Computed values

Crystal & Space group & System & Method & Result \\
\hline
BiAsSe$_3$ & P2$_1$/m, No. 11 & p-type transport & HSE06 + spin-orbit coupling & Seebeck coefficient at 600 K (doping 1e+18 per cm³) 610 μV/K; Seebeck coefficient at 600 K (doping 1e+19 per cm³) 441 μV/K; Seebeck coefficient at 600 K (doping 1e+20 per cm³) 249 μV/K; Seebeck coefficient at 600 K (doping 1e+21 per cm³) 92 μV/K \\
Cs2P2Se6 & Immm & - & r²SCAN+rVV10 & rms displacement along one axis at 298 K (Cs) 0.170 Å; rms displacement along one axis at 298 K (P) 0.150 Å; rms displacement along one axis at 298 K (Se) 0.169 Å \\